Crystal	Symmetry	System	Theory	Remark	Result
rocksalt ZrN	-	vacancy-mediated manganese diffusion on the zirconium sublattice	r2SCAN	The lowest form has the vacancy as far from the guest as the definition allows, so they may repel, and be kept together only by the definition	migration energy (Em) for three-dimensional transport 3.54 eV; energy at the top of the highest solute-atom jump 1.33 eV
C₂H₁₀N₂O₆P₂Zn₂	P2₁/c, no. 14	S_O, site 4e at 0.01 0.67 0.5, in equilibrium with the phases into which the crystal would decompose	r²SCAN+rVV10 with HSE06 band edges	-	formation energy with the Fermi level at midgap 2.92 eV
ZrO2	Pca21	Er on Zr's site	r²SCAN with HSE06 band edges	4f levels left out	charge-state transition level (+/0) referenced to the VBM 0.73 eV; charge-state transition level (+/0) under the CBM 4.76 eV; charge-state transition level (0/-) referenced to the VBM 0.74 eV; charge-state transition level (0/-) under the CBM 4.76 eV
Zr₈N₇(110) surface	C2/m, no. 12	outermost layer half a plane of N, subsurface 2 Zr	r2SCAN	-	Δz of surface N (positive away from the slab center) -0.22 angstrom